Computed values

When Al(acac) adsorbed on Ru(10-15) (acac: acetylacetonate) is calculated with rev-vdW-DF2, the minimum adsorbate–surface Al–Ru distance is 2.57 Å, the minimum adsorbate–surface C–Ru distance is 2.18 Å, the minimum adsorbate–surface O–Ru distance is 2.12 Å, the r<sub>max</sub>(C–C), adsorbate-internal bonds is 1.50 Å, the longest Al–O bond in the adsorbed species is 1.92 Å and the longest C–O bond in the adsorbed species is 1.38 Å.